{"compound": "YNiCuSi2", "space_group": "I-4m2, #119", "method": "r2SCAN meta-GGA", "average volume per atom [A^3/atom]": 15}
{"compound": "LiTi3O6 (023) surface", "space_group": "C2/c, #15", "method": "r2SCAN meta-GGA", "surface energy σ [J/m2]": 1.0}